TiPt2Se6 (space group P-3m1), at 8 GPa / HSE06+D3(BJ) / DOS within ~0.2 eV of E_F: 0.166 states/eV per atom
MgRuGe2O6 (space group C2/m, No. 12) / MVS / DOS within ~0.2 eV of E_F: 0.106 states/eV per atom
Li3AgCl4 (space group I-42m) / r2SCAN meta-GGA (remark: doubtful) / reciprocal of the direction-averaged inverse hole effective mass: 2.731 m_e
Al4InNPAs3 (space group Cm) / TASK / reciprocal of the direction-averaged inverse hole effective mass: 0.414 m_e
In2GaAlP3Sb (space group Cm, No. 8), +1% (001) biaxial strain / DFT (PBEsol) / atomic volume: 25.0 Å3/atom
Cd2Mg2STe3 (space group Pmm2, No. 25) / HSE06 hybrid DFT / calculated band gap E_g: 2.13 eV
K2Te5 (space group C2/m) / r2SCAN meta-GGA / average distance from the K site to its 10 nearest neighbors: 3.820 Å
Ga2B2As3Sb (space group R3m, No. 160) / r2SCAN meta-GGA / G_Hill: 64.25 GPa / Young's modulus (Voigt–Reuss–Hill average): 155.2 GPa / stiffness matrix element C11: 175.9 GPa / stiffness matrix element C12: 43.03 GPa / stiffness matrix element C13: 36.48 GPa
ZrVPb (space group I4/mmm, No. 139) / PET-MAD-S 1.6 (machine-learned potential) / formation energy: -0.05 eV/atom
ZrPt2S3Se3 (space group Cm, No. 8) / rVV10 / bulk modulus B: 41 GPa
Cs2Pb2I3Cl2Br (space group Amm2, No. 38) / PET-OMat-S (machine-learned potential) (remark: doubtful: the cell and its end members may not have kept one structure) / formation energy referenced to the Amm2 phases of Cs2Pb2Cl5Br and Cs2Pb2I5Br: 8.616 meV/atom
BeZnSeTe (space group Pmm2) / SCAN / atomic volume: 22.4 Å3/atom
TaNb2AsBi2 (space group Imm2, No. 44) / HSE06 hybrid DFT / formation energy: -0.01 eV/atom
Si3GeN4O2 (space group P1, No. 1) / DFT (PBEsol) / highest zone-center phonon frequency of the computed cell: 982.1 cm-1 / formation energy referenced to the Cc phases of Ge2N2O and Si2N2O: 4.942 meV/atom
ZrPtAl (space group P-62m) / BLYP / DOS within ~0.2 eV of E_F: 0.465 states/eV per atom
Si4C3Ge (space group I-42m, No. 121), under 7.5 GPa pressure / DFT (PBEsol) (remark: without LO-TO splitting) / maximum zone-center phonon frequency (no LO-TO splitting): 787 cm-1
PbFe2I6 (space group C2/m) / BEEF-vdW / magnetization M: 0.89 Bohr magnetons per atom
Ru3Zn (space group Pmmm, No. 47) / r2SCAN meta-GGA / atomic volume: 13.5 Å3/atom
ScZrBi (space group P4/nmm, No. 129) / DFT (PBEsol) / DOS within ~0.2 eV of E_F: 0.920 states/eV per atom / G_Hill: 29.10 GPa / Young's modulus (Voigt–Reuss–Hill average): 78.24 GPa / stiffness matrix element C11: 97.16 GPa / stiffness matrix element C12: 75.83 GPa / stiffness matrix element C13: 65.56 GPa
B2 NiMn (space group Pm-3m), +3% uniaxial strain along [111] / r²SCAN-L / magnetization M: 2.27 Bohr magnetons per atom
RaAu2Br6 (space group Immm, No. 71) / PET-MAD-S 1.6 (machine-learned potential) / G_Hill: 7.35 GPa / Young's modulus (Voigt–Reuss–Hill average): 20.21 GPa / Poisson's ratio (Voigt–Reuss–Hill average): 0.376 / longitudinal sound velocity v_l (polycrystalline): 2.429 km s⁻¹ / transverse wave speed c_T in a polycrystalline solid: 1.084 km s⁻¹ / Θ_D (elastic): 114.2 K
KNaCu2Se2 (space group P-3m1), -3% biaxial strain in the (0001) plane / HSE06 hybrid DFT / calculated band gap E_g: 1.21 eV
RbMgBi (space group P4/nmm, No. 129), -2.25% (110) biaxial strain / PET-OMat-S (machine-learned potential) / wavenumber of the lowest-lying optical phonon at the Brillouin zone centre (negative if imaginary): 48.50 cm-1
CaAg2Se2 (space group P-3m1, No. 164) / SCAN+rVV10 / reciprocal of the direction-averaged inverse hole effective mass: 0.605 m_e